Calculated properties

bare Co(0001) slab, surface Co atom (bonded to 9 Co, and to 2 C and Mo of the adsorbate; 0.1 Å above the adsorbate-free surface's top heavy atom) beside reacted Mo(CO)6 (split into C5MoO5 (on Co) and CO (on Co)), coverage 1.19 × 10¹⁴ cm⁻² / RPBE ΔSCF on r2SCAN+rVV10 geometries (remark: its lab check passed, but had no case like this; its calibration, in a metal, may not carry over; other products may be lower; about the mean of a spin-split line) / Co 2p3/2 core-level binding energy relative to EF (calibrated against one experimental peak) 778.22 eV